Simulation summary

orthorhombic Na<sub>3</sub>AlSb<sub>2</sub> (sodium aluminum antimonide) in Ibam; r2SCAN+rVV10; ⟨V<sub>Bader</sub>⟩(Na) 11.0 Å^3; ⟨V<sub>Bader</sub>⟩(Al) 11.4 Å^3; ⟨V<sub>Bader</sub>⟩(Sb) 60.4 Å^3
tetragonal Nb-V-Mn compound NbV<sub>2</sub>Mn<sub>3</sub> in P4/mmm; r2SCAN; ⟨V<sub>Bader</sub>⟩(Nb) 17.2 Å^3; ⟨V<sub>Bader</sub>⟩(V) 11.6 Å^3; ⟨V<sub>Bader</sub>⟩(Mn) 14.8 Å^3
monoclinic CoP<sub>2</sub>O<sub>7</sub> in P2<sub>1</sub>/c; r2SCAN+U; ⟨V<sub>Bader</sub>⟩(Co) 6.6 Å^3; ⟨V<sub>Bader</sub>⟩(P) 2.8 Å^3; ⟨V<sub>Bader</sub>⟩(O) 14.3 Å^3
SrCa3Te4 in Cmmm; r2SCAN+rVV10; ⟨V<sub>Bader</sub>⟩(Sr) 19.8 Å^3; ⟨V<sub>Bader</sub>⟩(Ca) 15.0 Å^3; ⟨V<sub>Bader</sub>⟩(Te) 50.3 Å^3
cubic PdPtAgSb (palladium platinum silver antimonide) in F-43m; r2SCAN; ⟨V<sub>Bader</sub>⟩(Pd) 16.4 Å^3; ⟨V<sub>Bader</sub>⟩(Pt) 19.4 Å^3; ⟨V<sub>Bader</sub>⟩(Ag) 15.3 Å^3; ⟨V<sub>Bader</sub>⟩(Sb) 17.9 Å^3
monoclinic Ca<sub>2</sub>Sc<sub>3</sub>Sb<sub>4</sub> (calcium scandium antimonide) in P2<sub>1</sub>/c; r2SCAN+rVV10; ⟨V<sub>Bader</sub>⟩(Ca) 14.8 Å^3; ⟨V<sub>Bader</sub>⟩(Sc) 12.8 Å^3; ⟨V<sub>Bader</sub>⟩(Sb) 40.9 Å^3
tetragonal Ca-La-Pt compound CaLa<sub>2</sub>Pt<sub>2</sub> in P4/mbm; r2SCAN; ⟨V<sub>Bader</sub>⟩(Ca) 17.6 Å^3; ⟨V<sub>Bader</sub>⟩(La) 23.9 Å^3; ⟨V<sub>Bader</sub>⟩(Pt) 32.7 Å^3
tetragonal Fe-Ru-Ga compound FeRu<sub>4</sub>Ga<sub>3</sub> in P4/mmm; r2SCAN; ⟨V<sub>Bader</sub>⟩(Fe) 10.0 Å^3; ⟨V<sub>Bader</sub>⟩(Ru) 16.1 Å^3; ⟨V<sub>Bader</sub>⟩(Ga) 10.8 Å^3
orthorhombic TlIn<sub>3</sub>F<sub>10</sub> (thallium indium fluoride) in Pmma; r2SCAN; ⟨V<sub>Bader</sub>⟩(Tl) 29.8 Å^3; ⟨V<sub>Bader</sub>⟩(In) 10.8 Å^3; ⟨V<sub>Bader</sub>⟩(F) 14.4 Å^3
monoclinic Sr<sub>3</sub>RuC<sub>4</sub> (strontium ruthenium carbide) in C2/m; r2SCAN; ⟨V<sub>Bader</sub>⟩(Sr) 18.8 Å^3; ⟨V<sub>Bader</sub>⟩(Ru) 25.4 Å^3; ⟨V<sub>Bader</sub>⟩(C) 16.9 Å^3
tetragonal ordered CuSe<sub>0.5</sub>S<sub>0.5</sub> in P-4m2; r2SCAN; ⟨V<sub>Bader</sub>⟩(Cu) 13.3 Å^3; ⟨V<sub>Bader</sub>⟩(Se) 25.5 Å^3; ⟨V<sub>Bader</sub>⟩(S) 22.4 Å^3
cubic Bi<sub>3</sub>Ru<sub>3</sub>O<sub>11</sub> (bismuth ruthenium oxide) in Pn-3; r2SCAN; ⟨V<sub>Bader</sub>⟩(Bi) 16.8 Å^3; ⟨V<sub>Bader</sub>⟩(Ru) 10.1 Å^3; ⟨V<sub>Bader</sub>⟩(O) 11.0 Å^3